Simulation summary

Within MACE-MPA-0 (machine-learned potential), rocksalt AgCl (-2% biaxial strain in the (111) plane) is found to have a strain energy of 1.661 meV/atom and an average in-plane normal stress (+ tensile, − compressive) of -0.592 GPa.
GaBP2 [R3m] (-1.6% biaxial strain in the (0001) plane) was studied in DFT-PBE, where its strain energy equals 6.238 meV/atom and its average in-plane normal stress (+ tensile, − compressive) equals -3.943 GPa.
Within DFT (LDA), Li6O2ClBr [P4/mmm] (+2% biaxial strain in the (001) plane) is found to have a strain energy of 3.292 meV/atom and an average in-plane normal stress (+ tensile, − compressive) of 2.260 GPa.
Within Stillinger-Weber (force field), wurtzite ZnSe [P6_3mc] (-3% biaxial strain in the (0001) plane) is found to have a strain energy of 15.36 meV/atom and an average in-plane normal stress (+ tensile, − compressive) of -3.974 GPa.
alpha-Ti [P63/mmc] (+5.4% shear strain between [0001] and [1-100]) was studied in PET-MAD-S 1.6 (machine-learned potential), where its strain energy equals 3.863 meV/atom and its stress in shear equals 1.329 GPa.
Within MACE-MPA-0 (machine-learned potential), Cs4PF [Pmn2_1] (+4.5% biaxial strain in the (001) plane, other dimensions held) (remark: doubtful: it relaxed to a cell whose proportions differ from the given one's by over 8%) is found to have a strain energy of 17.65 meV/atom and an average in-plane normal stress (+ tensile, − compressive) of 1.081 GPa.
Ba2AlTaO6 [P4/mmm] (+2% biaxial strain in the (100) plane, other dimensions held) was studied in DFT-PBEsol, where its strain energy equals 11.05 meV/atom and its average in-plane normal stress (+ tensile, − compressive) equals 6.994 GPa.
A 2D sheet of WMoSe4 (+1.2% uniaxial strain in its plane, at right angles to a shortest lattice vector) was studied in GFN1-xTB (tight binding), where its strain energy equals 1.256 meV/atom and its in-plane uniaxial stress (+ tensile, − compressive) equals 1.029 N/m.
Within MACE-MPA-0 (machine-learned potential), Fe4Co3Pd [Im-3m] (+1.2% shear strain between [001] and [110]) is found to have a strain energy of 0.767 meV/atom and a stress in shear of 1.666 GPa.
In2GaAlO6 [Cm] (-3% biaxial strain in the (001) plane, other dimensions held) was studied in DFT-PBEsol, where its strain energy equals 19.58 meV/atom and its average in-plane normal stress (+ tensile, − compressive) equals -8.874 GPa.
Within DFT (LDA), YZn3PAs2 [P-6m2] (+0.75% biaxial strain in the (11-20) plane) is found to have a strain energy of 0.843 meV/atom and an average in-plane normal stress (+ tensile, − compressive) of 0.808 GPa.
TiVO4 [P21/c] (+1.5% biaxial strain in the (001) plane) was studied in MACE-MPA-0 (machine-learned potential), where its strain energy equals 4.335 meV/atom and its average in-plane normal stress (+ tensile, − compressive) equals 4.048 GPa.